Computed values

Compound, Symmetry, Case, Functional, Remark, Result
monoclinic gallium oxide, -, "defect pair of hydrogen at an interstitial site and a titanium-for-gallium substitution, 6-fold O-coordinated Ga site, mean distance 2.00 Å, total magnetic moment 0 μB for q = +2 and 1 μB for q = +1, metastable configuration for q = +1", HISS, "the pair isn't bound at some charges; such barriers missed their lab check, and real ones can be far lower", classical capture barrier from the configuration-coordinate curves (electron capture at charge +2) 0.13 eV; Marcus capture barrier (electron capture at charge +2) 0.14 eV
monoclinic HfO2, P21/c, "vacancy of Hf next to a vacancy of O, on the O site with 3 Hf neighbours at a mean 2.08 Å, net spin 2 μB at charge +2 and 1 μB at charge +1", r2SCAN meta-GGA, "one charge would lose its carrier to a band; the host also self-traps holes; from an extrapolated curve; such barriers missed their lab check, and real ones can be far lower", classical capture barrier from the configuration-coordinate curves (hole capture at charge +1) 0.27 eV; Marcus capture barrier (hole capture at charge +1) 0.28 eV
wurtzite zinc oxide, P63mc, "cobalt-for-zinc substitution, spin state with total moment 4 μB for defect charge +1 and 3 μB for defect charge 0", HSE06 hybrid DFT, "such barriers missed their lab check, and real ones can be far lower", classical capture barrier from the configuration-coordinate curves (electron capture at charge +1) 0.09 eV; Marcus capture barrier (electron capture at charge +1) 0.09 eV; Marcus capture barrier (hole capture at charge 0) 0.01 eV
tetragonal strontium titanate, I4/mcm, "vanadium-for-titanium substitution, spin state with total moment 1 μB for defect charge 0 and 2 μB for defect charge -1", HISS, "the carrier changes its orbital on the way; depends on the cell's size; may include a distortion of the host itself; from an extrapolated curve; such barriers missed their lab check, and real ones can be far lower", classical capture barrier from the configuration-coordinate curves (hole capture at charge -1) 0.57 eV
cubic gallium phosphide, -, "germanium-for-phosphorus substitution, spin state with total moment 1 μB for defect charge 0 and 0 μB for defect charge -1", HISS, "from an extrapolated curve; such barriers missed their lab check, and real ones can be far lower", classical capture barrier from the configuration-coordinate curves (electron capture at charge 0) 1.96 eV; classical capture barrier from the configuration-coordinate curves (hole capture at charge -1) 0.05 eV; Marcus capture barrier (hole capture at charge -1) 0.01 eV
theta-alumina, C2/m, "hafnium-for-aluminum substitution, Al site with 6 O ligands, mean bond length 1.93 Å, net spin moment 0 μB when the charge is +1 and 1 μB when it is 0", HISS, "such barriers missed their lab check, and real ones can be far lower", classical capture barrier from the configuration-coordinate curves (electron capture at charge +1) 0.00 eV; Marcus capture barrier (electron capture at charge +1) 0.00 eV
HfZrO4, Pc, "vacancy of Hf, net spin 1 μB at charge -1 and 0 μB at charge -2", HSE06 hybrid DFT, "the host also self-traps holes; from an extrapolated curve; such barriers missed their lab check, and real ones can be far lower", classical capture barrier from the configuration-coordinate curves (hole capture at charge -2) 0.04 eV
4H-silicon carbide, -, "defect pair of a missing carbon atom and a nitrogen-for-carbon substitution, first defect on the hexagonal (h) and second on the cubic (k) C site, net magnetic moment 1 μB when the charge is +2 and 0 μB when it is +1", HISS, "a lower electronic state was found; the pair isn't bound at some charges; the carrier changes its orbital on the way; such barriers missed their lab check, and real ones can be far lower", classical capture barrier from the configuration-coordinate curves (hole capture at charge +1) 0.27 eV; Marcus capture barrier (hole capture at charge +1) 0.16 eV
ZB indium phosphide, -, "bismuth-for-indium substitution, spin state with total moment 1 μB for defect charge +1 and 0 μB for defect charge 0", DD-r²SCAN, "such barriers missed their lab check, and real ones can be far lower", classical capture barrier from the configuration-coordinate curves (electron capture at charge +1) 0.46 eV; Marcus capture barrier (electron capture at charge +1) 0.52 eV; classical capture barrier from the configuration-coordinate curves (hole capture at charge 0) 0.81 eV; Marcus capture barrier (hole capture at charge 0) 0.63 eV
rutile (titanium dioxide), -, "tantalum-for-titanium substitution, spin state with total moment 0 μB for defect charge +1 and 1 μB for defect charge 0", DD-r²SCAN, "depends on the cell's size; the host also self-traps holes; such barriers missed their lab check, and real ones can be far lower", classical capture barrier from the configuration-coordinate curves (hole capture at charge 0) 1.59 eV
c-silicon, -, "defect pair of nitrogen at a substitutional site and germanium at a substitutional site, spin state with total moment 1 μB for defect charge 0 and 0 μB for defect charge -1", DD-r²SCAN, "from an extrapolated curve; such barriers missed their lab check, and real ones can be far lower", classical capture barrier from the configuration-coordinate curves (hole capture at charge -1) 0.29 eV
rhombohedral lanthanum aluminate, -, "vanadium-for-aluminum substitution, spin state with total moment 1 μB for defect charge +1 and 2 μB for defect charge 0", DD-r²SCAN, "the carrier changes its orbital on the way; from an extrapolated curve; such barriers missed their lab check, and real ones can be far lower", classical capture barrier from the configuration-coordinate curves (electron capture at charge +1) 1.14 eV; classical capture barrier from the configuration-coordinate curves (hole capture at charge 0) 0.85 eV
rutile tin dioxide, P42/mnm, "nitrogen-for-oxygen substitution, net spin moment: 1 μB for charge +4, 2 μB for charge +3, metastable defect configuration for charge +3", HSE06 hybrid DFT, "it has rearranged away from the named sites; the same atoms are lower as another defect; one charge is never the lowest (negative U); from an extrapolated curve; such barriers missed their lab check, and real ones can be far lower", classical capture barrier from the configuration-coordinate curves (electron capture at charge +4) 0.00 eV; Marcus capture barrier (electron capture at charge +4) 0.01 eV; Marcus capture barrier (hole capture at charge +3) 0.78 eV
monoclinic ZrO2, P21/c, "Ga on Zr's site, net spin 1 μB at charge 0 and 0 μB at charge -1", HSE06 hybrid DFT, "the same atoms are lower as another defect; such barriers missed their lab check, and real ones can be far lower", classical capture barrier from the configuration-coordinate curves (electron capture at charge 0) 2.29 eV
zinc-blende ZnS, F-43m, "copper-for-zinc substitution, spin state with total moment 1 μB for defect charge 0 and 0 μB for defect charge -1", r2SCAN meta-GGA, "from an extrapolated curve; such barriers missed their lab check, and real ones can be far lower", classical capture barrier from the configuration-coordinate curves (hole capture at charge -1) 0.43 eV
zinc-blende gallium arsenide, F-43m, "gold-for-gallium substitution, spin state with total moment 1 μB for defect charge -1 and 0 μB for defect charge -2", HISS, "from an extrapolated curve; such barriers missed their lab check, and real ones can be far lower", classical capture barrier from the configuration-coordinate curves (hole capture at charge -2) 1.00 eV
cubic yttrium oxide, -, "antimony-for-yttrium substitution, Y site with 6 O ligands, mean bond length 2.28 Å, net spin moment 1 μB when the charge is -3 and 0 μB when it is -4", HSE06 hybrid DFT, "it has rearranged away from the named sites; one charge is never the lowest (negative U); the same atoms are lower as another defect; such barriers missed their lab check, and real ones can be far lower", classical capture barrier from the configuration-coordinate curves (electron capture at charge -3) 0.04 eV; Marcus capture barrier (electron capture at charge -3) 0.04 eV
wurtzite gallium nitride, P63mc, "defect pair of a missing nitrogen atom and a phosphorus-for-nitrogen substitution, net spin moment: 0 μB for charge +1, 1 μB for charge 0, metastable defect configuration for charge +1", HISS, "from an extrapolated curve; such barriers missed their lab check, and real ones can be far lower", classical capture barrier from the configuration-coordinate curves (electron capture at charge +1) 0.00 eV
beta-silicon nitride, -, "defect pair of hydrogen at an interstitial site and a missing nitrogen atom, 3-fold Si-coordinated N site, mean distance 1.73 Å, total magnetic moment 1 μB for q = +1 and 0 μB for q = 0, metastable configuration for q = 0", DD-r²SCAN, "one charge is never the lowest (negative U); a lower electronic state was found; from an extrapolated curve; such barriers missed their lab check, and real ones can be far lower", classical capture barrier from the configuration-coordinate curves (electron capture at charge +1) 1.84 eV
zinc-blende Si0.5Ge0.5, -, "defect pair of oxygen at an interstitial site and hydrogen at an interstitial site, ordered alloy, total magnetic moment 1 μB for q = 0 and 0 μB for q = -1", HSE06 hybrid DFT, "one charge is never the lowest (negative U); the carrier changes its orbital on the way; such barriers missed their lab check, and real ones can be far lower", classical capture barrier from the configuration-coordinate curves (electron capture at charge 0) 0.02 eV; Marcus capture barrier (electron capture at charge 0) 0.03 eV; Marcus capture barrier (hole capture at charge -1) 0.00 eV
bixbyite In2O3, Ia-3, "Au on In's site, on the In site with 6 O neighbours at a mean 2.18 Å, net spin 1 μB at charge +1 and 0 μB at charge 0, in a metastable form at charge 0", HISS, "one charge is never the lowest (negative U); such barriers missed their lab check, and real ones can be far lower", classical capture barrier from the configuration-coordinate curves (electron capture at charge +1) 0.01 eV; Marcus capture barrier (electron capture at charge +1) 0.03 eV
wurtzite aluminum nitride, -, "palladium-for-aluminum substitution, spin state with total moment 3 μB for defect charge 0 and 2 μB for defect charge -1", r2SCAN meta-GGA, "from an extrapolated curve; such barriers missed their lab check, and real ones can be far lower", classical capture barrier from the configuration-coordinate curves (electron capture at charge 0) 2.27 eV
α-quartz germanium dioxide, -, "boron-for-germanium substitution, net spin moment: 2 μB for charge +1, 1 μB for charge 0, metastable defect configuration for charge 0", HSE06 hybrid DFT, "the same atoms are lower as another defect; the carrier changes its orbital on the way; from an extrapolated curve; such barriers missed their lab check, and real ones can be far lower", classical capture barrier from the configuration-coordinate curves (hole capture at charge 0) 0.06 eV
cubic scandium oxide, -, "missing oxygen atom, spin state with total moment 0 μB for defect charge 0 and 1 μB for defect charge -1", HSE06 hybrid DFT, "such barriers missed their lab check, and real ones can be far lower", classical capture barrier from the configuration-coordinate curves (electron capture at charge 0) 0.08 eV; Marcus capture barrier (electron capture at charge 0) 0.08 eV
low quartz (silica), -, "defect pair of lithium at an interstitial site and a zirconium-for-silicon substitution, spin state with total moment 0 μB for defect charge +1 and 1 μB for defect charge 0", HISS, "from an extrapolated curve; such barriers missed their lab check, and real ones can be far lower", classical capture barrier from the configuration-coordinate curves (electron capture at charge +1) 0.14 eV
CuAu-I ordered In0.5Ga0.5As, P-4m2, "arsenic on the gallium site, spin state with total moment 1 μB for defect charge +1 and 0 μB for defect charge 0", r2SCAN meta-GGA, "one charge would lose its carrier to a band; such barriers missed their lab check, and real ones can be far lower", classical capture barrier from the configuration-coordinate curves (electron capture at charge +1) 0.04 eV; Marcus capture barrier (electron capture at charge +1) 0.04 eV; classical capture barrier from the configuration-coordinate curves (hole capture at charge 0) 0.11 eV; Marcus capture barrier (hole capture at charge 0) 0.10 eV
C, Fd-3m, "O on C's site, net spin 1 μB at charge +1 and 0 μB at charge 0", HISS, "the spin is unsure; may be a broken-symmetry spin state; the carrier changes its orbital on the way; from an extrapolated curve; such barriers missed their lab check, and real ones can be far lower", classical capture barrier from the configuration-coordinate curves (electron capture at charge +1) 1.59 eV
IGZO, P2/m, "defect pair of a missing zinc atom and a tin-for-gallium substitution, cation-ordered cell, M = 1 μB at charge +2, M = 0 μB at charge +1", DD-r²SCAN, "one charge is never the lowest (negative U); from an extrapolated curve; such barriers missed their lab check, and real ones can be far lower", classical capture barrier from the configuration-coordinate curves (hole capture at charge +1) 0.01 eV